First-principles data

With PBEsol, we obtain for AgAl2LiSe4 (I-42m) an elastic stiffness coefficient c33 of 67.61 GPa, an elastic stiffness coefficient c44 of 19.45 GPa, a VRH Poisson's ratio of 0.343, a longitudinal wave velocity of the polycrystalline aggregate of 4.143 km/s, a transverse acoustic velocity vT in polycrystalline form of 2.026 km/s and a ΘD (elastic) of 237.2 K.
With PBEsol, we obtain for NbNi6Ge6 (P6/mmm) an elastic stiffness coefficient c33 of 396.1 GPa, an elastic stiffness coefficient c44 of 79.37 GPa, a VRH Poisson's ratio of 0.297, a longitudinal wave velocity of the polycrystalline aggregate of 5.786 km/s, a transverse acoustic velocity vT in polycrystalline form of 3.107 km/s and a ΘD (elastic) of 441.3 K.